compound & system & functional & remark & mean ICOHP per F–H bond, added F with 1 H neighbours [eV] & mean ICOBI per F–H bond, added F with 1 H neighbors \\
\hline
H-terminated diamond(100)-(2×1), one H per dimer atom, at an adsorbed HF density of 3.0 per nm² & cell area 1.01 nm² & r2SCAN+rVV10 & a rebuilt layer, which a real surface needn't reach; from a provisional projection & -9.21 & 0.64 \\